Q: What does the study of a defect (r2SCAN, against HSE06's band edges) give for a F_{O} center in AlGaB2O6 in C2/c?
A: The defect formation enthalpy at mid-gap E_F under the growth conditions most favourable to the defect is 1.05 eV.

Q: What does G0W0@r2SCAN, with spin-orbit coupling where it matters, at 300 K give for Ga3BN4 in Cm (start: r²SCAN, carriers: electrons)?
A: The DOS mass of electrons m_de from G0W0 quasiparticle bands is 0.29 m₀.

Q: What does r2SCAN+rVV10 give for the (11-1) surface of PbThO4 in P2/c?
A: The ionization energy (IE) calculated with a semilocal XC functional is 6.93 eV and the χ (semilocal DFT) is 4.85 eV.

Q: What does r²SCAN give for Nb32ZnBa3O56 in P1?
A: The net magnetization is 0.0 μ_B/atom.

Task: estimate the r²SCAN result for Al2HfSc2C4 in R-3m.
Answer: formation energy -0.7 eV per atom

Task: estimate the r²SCAN result for the titanium diantimonide (112) surface in I4/mcm.
Answer: E_vac − E_F 4.5 eV

Q: What does optB86b-vdW give for Nb3Se2 in I4/mmm?
A: The atomic volume is 19 Å³ per atom.

Q: What does PBEsol give for Sc3CsO5 in Pmmm?
A: The formation energy is -3.2 eV per atom.

Task: estimate the HSE06 with spin-orbit coupling where it matters, over all directions result for Si(SO4)2 in P21/c (carriers: electrons).
Answer: conduction-band effective mass 0.58 m₀

Q: What does r²SCAN give for La3O4(NO3) in Cmmm?
A: The net magnetization is 0.0 μ_B/atom.

Q: What does r²SCAN give for the (10-2) surface of Ba4Sr4Ca4H5F19 in C2?
A: The ionization energy is 5.0 eV.

Q: What does PBEsol give for Mg5Pd2Pt4Tl in P4/mmm?
A: The bulk modulus is 127 GPa.

Task: estimate the r²SCAN result for Ni12Zn4N3 in Im-3m.
Answer: formation energy -0.2 eV per atom

Q: What does HSE06 give for Sn2SrO3 in Ibca?
A: The calculated E_gap is 2.8 eV.

Q: What does r²SCAN give for scheelite-type lead tungstate?
A: The formation energy is -2.1 eV per atom.
In the lab, PbWO4 (I41/a) shows a formation enthalpy of -1122 kJ/mol (298 K).

Q: What does r²SCAN give for PbBi6O20P4 in P-1?
A: The density is 7.38 g/cm^3, the E_hull (compound itself excluded from the hull) is -23 meV per atom and the E_coh is 4.75 eV per atom.

Q: What does r²SCAN give for Sc3AsSe in P4/nmm?
A: The density is 4.78 g/cm^3, the E_hull (compound itself excluded from the hull) is 36 meV per atom, the E_coh is 4.87 eV per atom and the total density of states (TDOS) at E_F is 0.61 per eV per atom.

Q: What does r²SCAN give for the Pd5Y2Si2 (112) surface in P4/mmm?
A: The surface energy σ is 1.5 J m⁻².

Task: estimate the r2SCAN+U result for Ni4GeO6 in C2/m.
Answer: density 6.27 g/cm^3 and E_hull (compound itself excluded from the hull) 71 meV per atom

Q: What does r²SCAN give for the Al2OsFeTa2 (010) surface in C2/m?
A: The E_vac − E_F is 4.4 eV.

Q: What does r²SCAN give for Ag2Ge13O24 in Pm?
A: The density is 6.36 g/cm^3, the E_hull (compound itself excluded from the hull) is 29 meV per atom, the E_coh is 4.84 eV per atom and the total density of states (TDOS) at E_F is 0.03 per eV per atom.

Task: estimate the r2SCAN+rVV10 result for Hf6Ge7Se7 in I4/mmm.
Answer: formation energy -1.0 eV per atom

Task: estimate the r2SCAN+U+rVV10 result for MgCu14O16 in P1.
Answer: calculated E_gap 0.0 eV

Task: estimate the r²SCAN result for TiHfCa2O6 in P2_1/c.
Answer: density 5.62 g/cm^3, E_hull (compound itself excluded from the hull) 12 meV per atom and E_coh 6.77 eV per atom